Simulation summary

Crystal	Space group	Case	Functional	Remark	Result
fcc cobalt	-	substitutional antimony (Sb_Co)	PBEsol	the same calculation in RPBE missed its lab check	elastic dipole P, with P_ij = P δ_ij (positive for expansion of the host) 11.5 eV
ZnTe	F-43m	Mn on Zn's site, in its lowest form at each charge	HSE06	not checked against measurements	isotropic elastic dipole in charge state 0 (positive for lattice expansion) 2.0 eV
diamond-cubic germanium	Fd-3m	substitutional technetium (Tc_Ge), in its lowest form at each charge	r2SCAN	-	principal value of the isotropic elastic dipole tensor, P, for q = -1 and E_F = E_VBM (positive = expansive) -0.5 eV
zinc-blende GaAs	F-43m	interstitial K, in the lowest form on its migration path	PBEsol	the same calculation in r2SCAN missed its lab check	principal value of the isotropic elastic dipole tensor, P, for q = +1 and E_F = E_VBM (positive = expansive) 12.9 eV